1. Pt(SO4)2 [C2/m]: r2SCAN+rVV10 distance between the nearest sulfur and oxygen atoms 1.42 angstrom, distance between the nearest platinum and oxygen atoms 2.00 angstrom
2. VS2 [Fmm2]: r2SCAN+rVV10 distance between the nearest vanadium and sulfur atoms 2.35 angstrom
3. Ag2HgSiTeS3 [Cm]: r2SCAN+rVV10 distance between the nearest silicon and sulfur atoms 2.12 angstrom, distance between the nearest silver and sulfur atoms 2.51 angstrom, distance between the nearest silicon and tellurium atoms 2.53 angstrom, distance between the nearest mercury and sulfur atoms 2.62 angstrom
4. cubic MoNiSr2O6: r2SCAN+U distance between the nearest molybdenum and oxygen atoms 1.91 angstrom, distance between the nearest nickel and oxygen atoms 2.03 angstrom, distance between the nearest strontium and oxygen atoms 2.79 angstrom
5. tetragonal In3CuAs2Te2 [#115]: r2SCAN+rVV10 distance between the nearest copper and tellurium atoms 2.56 angstrom, distance between the nearest indium and arsenic atoms 2.64 angstrom
6. SrSn2As2 [R-3m]: r2SCAN+rVV10 distance between the nearest tin and arsenic atoms 2.79 angstrom, distance between the nearest strontium and arsenic atoms 3.14 angstrom
7. tetragonal PrNaO2 [#141]: DFT (r2SCAN) distance between the nearest sodium and oxygen atoms 2.42 angstrom, distance between the nearest praseodymium and oxygen atoms 2.42 angstrom
8. orthorhombic MoWS4 [#38]: r2SCAN+rVV10 distance between the nearest tungsten and sulfur atoms 2.40 angstrom, distance between the nearest molybdenum and sulfur atoms 2.41 angstrom
9. monoclinic NbTiCa2O6 [#11]: r2SCAN+U distance between the nearest niobium and oxygen atoms 1.98 angstrom, distance between the nearest titanium and oxygen atoms 2.00 angstrom, distance between the nearest calcium and oxygen atoms 2.34 angstrom
10. Ba2WO3F4 [Cc]: DFT (r2SCAN) distance between the nearest tungsten and oxygen atoms 1.75 angstrom, distance between the nearest tungsten and fluorine atoms 2.06 angstrom, distance between the nearest barium and fluorine atoms 2.61 angstrom
11. orthorhombic Pt2PdFeO6 [#65]: r2SCAN+U distance between the nearest palladium and oxygen atoms 1.97 angstrom, distance between the nearest platinum and oxygen atoms 2.01 angstrom, distance between the nearest iron and oxygen atoms 2.19 angstrom
12. La3Te4 [I-43d]: r2SCAN+rVV10 distance between the nearest lanthanum and tellurium atoms 3.26 angstrom
13. SrNiP2O7 [P21/c]: r2SCAN+U distance between the nearest phosphorus and oxygen atoms 1.51 angstrom, distance between the nearest nickel and oxygen atoms 1.98 angstrom, distance between the nearest strontium and oxygen atoms 2.50 angstrom
14. orthorhombic Zr2ScN3 [#71]: DFT (r2SCAN) distance between the nearest scandium and nitrogen atoms 2.26 angstrom, distance between the nearest zirconium and nitrogen atoms 2.26 angstrom
15. cubic In6PtSi2O9 [#225]: DFT (r2SCAN) distance between the nearest silicon and oxygen atoms 1.64 angstrom, distance between the nearest indium and oxygen atoms 2.34 angstrom, distance between the nearest platinum and indium atoms 2.60 angstrom
16. BaPrMn2O5 [P4/mmm]: r2SCAN+U distance between the nearest manganese and oxygen atoms 2.01 angstrom, distance between the nearest praseodymium and oxygen atoms 2.51 angstrom, distance between the nearest barium and oxygen atoms 2.82 angstrom
17. monoclinic Co3C2O10Se2 [#12]: r2SCAN+U distance between the nearest carbon and oxygen atoms 1.25 angstrom, distance between the nearest selenium and oxygen atoms 1.70 angstrom, distance between the nearest cobalt and oxygen atoms 2.05 angstrom
18. TiGeTe6 [C2/m]: r2SCAN+rVV10 distance between the nearest titanium and germanium atoms 2.65 angstrom, distance between the nearest germanium and tellurium atoms 2.72 angstrom, nearest-neighbour spacing d(Te–Te) 2.82 angstrom, distance between the nearest titanium and tellurium atoms 2.83 angstrom
19. monoclinic ZnCa2PN [#11]: DFT (r2SCAN) distance between the nearest zinc and nitrogen atoms 1.91 angstrom, distance between the nearest calcium and nitrogen atoms 2.32 angstrom, distance between the nearest zinc and phosphorus atoms 2.32 angstrom
20. monoclinic MoBa2O3F4 [#9]: DFT (r2SCAN) distance between the nearest molybdenum and oxygen atoms 1.73 angstrom, distance between the nearest molybdenum and fluorine atoms 2.08 angstrom, distance between the nearest barium and fluorine atoms 2.60 angstrom
21. Ca4Bi6O13 [Amm2]: DFT (r2SCAN) distance between the nearest bismuth and oxygen atoms 2.05 angstrom, distance between the nearest calcium and oxygen atoms 2.37 angstrom
22. triclinic Cr2CuO6 [#2]: r2SCAN+U distance between the nearest chromium and oxygen atoms 1.61 angstrom, distance between the nearest copper and oxygen atoms 1.93 angstrom
23. monoclinic BaCo2(PO4)2·H2O [#5]: r2SCAN+U distance between the nearest hydrogen and oxygen atoms 0.97 angstrom, distance between the nearest phosphorus and oxygen atoms 1.53 angstrom, distance between the nearest cobalt and oxygen atoms 2.03 angstrom, distance between the nearest barium and oxygen atoms 2.76 angstrom
24. cubic RhYTe [#216]: DFT (r2SCAN) distance between the nearest rhodium and tellurium atoms 2.82 angstrom, distance between the nearest yttrium and rhodium atoms 2.82 angstrom
25. BiAlO3 [R3m]: DFT (r2SCAN) distance between the nearest aluminum and oxygen atoms 1.86 angstrom, distance between the nearest bismuth and oxygen atoms 2.24 angstrom
26. α-HgI2 [P42/nmc]: r2SCAN+rVV10 distance between the nearest mercury and iodine atoms 2.82 angstrom
27. rhombohedral MgB9N [#166]: DFT (r2SCAN) distance between the nearest boron and nitrogen atoms 1.52 angstrom, nearest-neighbour spacing d(B–B) 1.69 angstrom, distance between the nearest magnesium and nitrogen atoms 2.09 angstrom
28. tetragonal PaAs2 [#129]: DFT (r2SCAN) nearest-neighbour spacing d(As–As) 2.83 angstrom, distance between the nearest protactinium and arsenic atoms 2.91 angstrom
29. monoclinic WFeNdNaO6 [#4]: r2SCAN+U distance between the nearest tungsten and oxygen atoms 1.82 angstrom, distance between the nearest iron and oxygen atoms 2.04 angstrom, distance between the nearest sodium and oxygen atoms 2.35 angstrom, distance between the nearest neodymium and oxygen atoms 2.37 angstrom
30. rhombohedral Ga4CdAs4S [#160]: DFT (r2SCAN) distance between the nearest gallium and sulfur atoms 2.30 angstrom, distance between the nearest gallium and arsenic atoms 2.45 angstrom, distance between the nearest cadmium and sulfur atoms 2.56 angstrom
31. orthorhombic InYBa2Se5 [#36]: r2SCAN+rVV10 distance between the nearest indium and selenium atoms 2.52 angstrom, distance between the nearest yttrium and selenium atoms 2.76 angstrom, distance between the nearest barium and selenium atoms 3.26 angstrom
32. monoclinic Cr5KS8 [#12]: DFT (r2SCAN) distance between the nearest chromium and sulfur atoms 2.36 angstrom, distance between the nearest potassium and sulfur atoms 3.33 angstrom